C$_{6}$H$_{5}$NO$_{2}$ [P$\bar{1}$], at 1 GPa | HSE06+D3 (remark: doubtful: two programs disagree under rVV10) | computed band gap E$_{g}$ 4.37 eV
MoWRh$_{2}$Co$_{4}$ [Amm2] | MACE-MPA-0 (machine-learned potential) | lowest optical phonon frequency at Γ (imaginary shown as negative) 105.7 1/cm
C2H5Cl [P21/c] | r2SCAN+D4 | computed band gap E$_{g}$ 6.10 eV
Pd$_{2}$CuSn [P4/mmm] | PET-OMat-S (machine-learned potential) | bulk elastic modulus 134 GPa
TiCu2Zn [P4/mmm], on the lattice of MnCu2Zn | DFT-PBEsol | D(E) averaged from about 0.4 eV below to about 0.4 eV above E$_{F}$ 0.711 states/eV per atom
Cu$_{2}$SnSiP$_{4}$ [I$\bar{4}$] | DFT-r2SCAN | elastic constant C$_{33}$ 123.7 GPa | elastic constant C$_{44}$ 34.96 GPa | Poisson's ratio (Hill) 0.377
HfZrSi2 [P4/mmm], +3% uniaxial strain along [100], other dimensions held | DFT-r2SCAN | D(E) averaged from about 0.2 eV below to about 0.2 eV above E$_{F}$ 0.213 states/eV per atom | Fermi-surface average of v$_{F}$ 4.266 10⁵ m/s | energy difference ΔE with respect to the unstrained lattice 9.264 meV per atom | uniaxial normal stress (compression negative) 5.106 GPa
SrAgTeI [P4/nmm] | PET-OMat-S (machine-learned potential) | volume per atom 32.7 Å^3/atom